Calculated properties

Crystal; Space group; System; Theory; Remark; Result
wurtzite GaN; P63mc; manganese-boron pair (MnGa–BGa), charge 0, spin 2, about C1 symmetry, nucleus: B with 4 N at 1.62 to 1.68 Å, part of the defect, 3.14 Å from the atom with the most spin; PBEsol on HSE06 geometries; -; "¹¹B isotropic HFCC 3.69 MHz; dipolar hyperfine coupling T of ¹¹B (A∥ = a_iso + 2T) 0.83 MHz; e²qQ/h for ¹¹B -0.23 MHz; atomic spin population (Voronoi partitioning) 0.016 electrons"
c-BN; -; boron on the nitrogen site (BN), charge +3, spin 1/2, about C1 symmetry, nucleus: B with 2 N at 1.58 to 1.70 Å and 3 B at 1.67 to 1.87 Å, part of the defect and with the most spin; HSE; "this charge is never the stable one; in a test radical the isotropic part was over 25% off the all-electron value"; "¹¹B isotropic HFCC 29.3 MHz; dipolar hyperfine coupling T of ¹¹B (A∥ = a_iso + 2T) 33.3 MHz"
wurtzite AlN; -; boron-boron pair (BAl–BAl), charge +1, spin 1/2, about C1 symmetry, nucleus: B with 3 N at 1.52 Å, part of the defect, 2.84 Å from the atom with the most spin; r2SCAN on HSE06 geometries; in a test radical the isotropic part was over 25% off the all-electron value; "¹¹B isotropic HFCC 0.30 MHz; dipolar hyperfine coupling T of ¹¹B (A∥ = a_iso + 2T) 0.67 MHz"
periclase (MgO); -; sodium-boron pair (NaMg–BMg), charge -1, spin 1/2, about Cs symmetry, nucleus: B with 3 O at 1.52 to 1.57 Å, 2 Mg at 2.53 Å and 1 Na at 2.56 Å, part of the defect and with the most spin; r2SCAN on HSE06 geometries; in a test radical the isotropic part was over 25% off the all-electron value; "¹¹B isotropic HFCC 673 MHz; dipolar hyperfine coupling T of ¹¹B (A∥ = a_iso + 2T) 37.4 MHz"